Simulation summary

With LDA, we obtain for wolframite nickel tungsten oxide (FM state) (remark: doubtful: it includes the strain energy of another functional's geometry) a heat of formation of -1.96 eV atom⁻¹. When NiWO4 (P2/c) is measured, the formation enthalpy is -1128 kJ/mol (298 K).
Calculations on Ge2SbAuO5 (#156) with LAK yield a density of electronic states g(E) within roughly 0.2 eV on either side of the Fermi level of 0.313 states/eV per atom.